Computed values

Crystal & Symmetry & System & Theory & Remark & Result & lab value \\
\hline
3R-NbS2 & - & - & optB88-vdW & - & density of electronic states g(E) within roughly 0.2 eV on either side of the Fermi level 0.934 states/eV per atom; mean Fermi velocity ⟨vF⟩ 2.194 10⁵ m/s & - \\
AlWCo6 & P4/mmm & - & DFT (PBE) & - & density of electronic states g(E) within roughly 0.2 eV on either side of the Fermi level 1.152 states/eV per atom; spin polarization ratio near the Fermi energy -25.18 %; maximum site-projected spin moment 0.604 Bohr magnetons & - \\
rocksalt HfC & Fm-3m & +0.5% biaxial strain in the (001) plane & PW91 & - & density of electronic states g(E) within roughly 0.2 eV on either side of the Fermi level 0.141 states/eV per atom; energy difference ΔE with respect to the unstrained lattice 1.109 meV per atom; mean in-plane normal stress in the tension-positive convention 2.762 GPa & - \\
Ga3SbSe3Te3 & Cm & - & r2SCAN meta-GGA & doubtful & density of electronic states g(E) within roughly 0.2 eV on either side of the Fermi level 0.028 states/eV per atom & - \\
TaWRu2Co2 & Imm2 & - & DFT (PBEsol) & - & density of electronic states g(E) within roughly 0.2 eV on either side of the Fermi level 1.439 states/eV per atom; spin polarization ratio near the Fermi energy -1.61 % & - \\
Ni2InSb & Immm & at 4 GPa & DFT (PBE) & - & density of electronic states g(E) within roughly 0.2 eV on either side of the Fermi level 0.536 states/eV per atom; mean Fermi velocity ⟨vF⟩ 4.715 10⁵ m/s & - \\
HfTaSi2 & Cmmm & - & DFT (PBE) & doubtful & density of electronic states g(E) within roughly 0.2 eV on either side of the Fermi level 0.492 states/eV per atom & - \\
SnSi6C3 & Cm & at 6 GPa & r2SCAN meta-GGA & - & density of electronic states g(E) within roughly 0.2 eV on either side of the Fermi level 0.189 states/eV per atom & - \\
Ti & Fm-3m & - & DFT (PBE) & - & density of electronic states g(E) within roughly 0.2 eV on either side of the Fermi level 1.718 states/eV per atom; mean Fermi velocity ⟨vF⟩ 3.391 10⁵ m/s; G_VRH 37.71 GPa; E_VRH 101.3 GPa; single-crystal elastic constant C11 133.3 GPa; single-crystal elastic constant C12 94.80 GPa & Ti (P63/mmc): shear modulus 42 GPa (293 K); Ti (hcp, P63/mmc): Young's modulus 110 GPa \\
HfRhGe & P-62m & +1.5% biaxial strain in the (10-10) plane & r2SCAN meta-GGA & - & density of electronic states g(E) within roughly 0.2 eV on either side of the Fermi level 0.546 states/eV per atom; energy difference ΔE with respect to the unstrained lattice 6.507 meV per atom; mean in-plane normal stress in the tension-positive convention 4.362 GPa & - \\
Sc3NSe3 & P-62m & +3% uniaxial strain along [11-20], other dimensions held & DFT-LDA & - & density of electronic states g(E) within roughly 0.2 eV on either side of the Fermi level 0.063 states/eV per atom & - \\
CuTi & Cmcm & on the lattice of CuZr & DFT (PBEsol) & - & density of electronic states g(E) within roughly 0.2 eV on either side of the Fermi level 1.634 states/eV per atom & - \\